First-principles data

crystal  space group  system  observed  method  remark  result
CsClF  I4/mmm  -  -  PET-MAD-S 1.6 (machine-learned potential)  -  bulk modulus 21 GPa
Föppl-structure lithium peroxide  -  sheared by +4.5% between the [0001] and [11-20] axes  -  r²SCAN  -  energy relative to the unstrained cell 2.090 meV/atom; shear stress 1.869 GPa
gadolinium vanadate  P4/nbm  [110] axis strained uniaxially by -3%  -  PBEsol+U  -  net moment 1.17 μB/atom
Hf$_2$TaVC$_4$  I4/mmm  -  -  r²SCAN  -  density of states within about 0.2 eV of the Fermi level 0.393 states/eV per atom
InAlAsBi  Pmmn  -  -  PET-OMAD-S (machine-learned potential)  -  bulk modulus 56 GPa
W2C  I4/mcm  -  -  MACE-MPA-0 (machine-learned potential)  -  highest zone-centre vibration of the computed cell 386.1 cm⁻¹
Hg$_3$ZnSTe$_3$  R3m  (11-20) biaxial strain, ε = +2.4%  -  LDA  -  theoretical band gap 0.00 eV
Hg$_3$GeO$_4$  P1  -  -  r2SCAN+D3(BJ)  -  lowest optical phonon at the zone centre (negative if imaginary) 45.82 cm⁻¹; mean electronic relative permittivity 5.083; long-wavelength refractive index (mean over directions) 2.255
MnPd2Pb  Fm-3m  +1.2% biaxial strain in the (001) plane  -  r²SCAN  -  density of states within about 0.2 eV of the Fermi level 0.442 states/eV per atom; mean Fermi velocity 7.219 10⁵ m/s; spin polarisation near the Fermi level 1.20 %; largest spin moment on one atom 4.379 μB; energy relative to the unstrained cell 0.055 meV/atom; mean in-plane stress, positive in tension 0.334 GPa
layered hexagonal MgMoN$_2$  -  uniaxial [0001] strain of +2%, laterally clamped  -  r²SCAN  -  mean distance to the nearest neighbour 2.138 Å; shortest distance from N to its first shell of neighbours 2.126 Å; longest distance from N to its first shell of neighbours 2.175 Å
LaPtSiN  P4/nmm  -  -  r2SCAN-L  -  theoretical band gap 0.00 eV
Hg$_3$Se$_2$Te  Imm2  -  -  PET-MAD-S 1.6 (machine-learned potential)  -  lowest optical phonon at the zone centre (negative if imaginary) 21.15 cm⁻¹
scheelite-type lutetium orthovanadate  -  -  LuVO4 (I41/amd): band gap 3.8 eV (single crystal)  DD-r2SCANH  -  theoretical band gap 4.83 eV
Cd$_4$ZnS$_5$  I-4m2  -  -  Stillinger-Weber (force field)  -  bulk modulus 66 GPa
Rb$_2$YGaBr$_6$  R-3  in the Rb$_2$ScGaBr$_6$ lattice  -  r²SCAN  without LO-TO splitting  top optical phonon 194 cm-1
WNb$_2$Si$_2$  P4/mbm  -  -  PBEsol  -  elastic constant C33 311.6 GPa; elastic constant C44 157.1 GPa; Poisson's ratio (Hill average) 0.257; longitudinal speed of sound in a polycrystal 6.554 km/s; transverse speed of sound in a polycrystal 3.750 km/s; elastic Debye temperature 502.3 K
K$_2$ZnGeCl$_6$  R3  -  -  PET-OMAD-S (machine-learned potential)  -  volume 30.6 Å³/atom
CaSnSb$_2$O$_8$  Cmmm  -  -  DD-RSH-CAM  -  theoretical band gap 4.19 eV
Y$_3$O$_4$Br  P4/mmm  -  -  rMS-RPBEl  -  mean electron mass 0.46 m_e
TiTaS  P4/nmm  -  -  r2SCAN+D3(BJ)-ATM  -  volume 16.6 Å³/atom
Ni7Au  Fm-3m  -  -  PBEsol+DMFT  -  largest lasting moment of a d shell in the paramagnet 0.410 μB; largest instantaneous moment of a d shell 1.043 μB; mass enhancement of the quasiparticles 2.550
Cu$_4$TiTe$_4$  I-42m  -  -  PBEsol  -  energy of formation -0.26 eV/atom
La$_2$InCu  Fm-3m  -  -  PBEsol  -  energy of formation -0.23 eV/atom
fcc Ir  Fm-3m  +0.8% biaxial strain in the (111) plane  -  PBEsol  -  resistivity times mean free path, ρλ (in the basal plane) 3.688 10⁻¹⁶ Ω m²; resistivity times mean free path, ρλ (along c) 3.782 10⁻¹⁶ Ω m²; energy relative to the unstrained cell 4.570 meV/atom; mean in-plane stress, positive in tension 6.363 GPa
Ag$_2$GaAlS$_4$  I-4  -  -  PBEsol  -  hole mass (harmonic mean over directions) 0.523 m_e; shear modulus (Hill average) 21.49 GPa; Young's modulus (Hill average) 58.75 GPa; elastic constant C11 94.73 GPa; elastic constant C12 65.71 GPa
VHgBr₄  C2/m  -  -  HSE06+D3(BJ)  not the ground state  energy of formation -1.17 eV/atom
In4N2PSb  P3m1  -2% biaxial strain in the (0001) plane  -  r²SCAN  -  volume 21.6 Å³/atom
titanium monoboride  Pnma  -  Debye temperature 662 K (calorimetric, traces of TiB2, low-temperature specific heat)  r²SCAN  -  elastic Debye temperature 984.2 K
Cr2SiMoC4  P3m1  -  -  PET-OMat-S (machine-learned potential)  -  bulk modulus 175 GPa
Ag$_2$AuCu$_2$  Cm  -  -  r²SCAN  -  theoretical band gap 0.00 eV
Ga$_5$N$_2$As$_3$  Imm2  -  -  PET-MAD-S 1.6 (machine-learned potential)  -  lowest optical phonon at the zone centre (negative if imaginary) 74.62 cm⁻¹
MoPd$_2$  Immm  -  -  PBEsol  without LO-TO splitting  top optical phonon 219 cm-1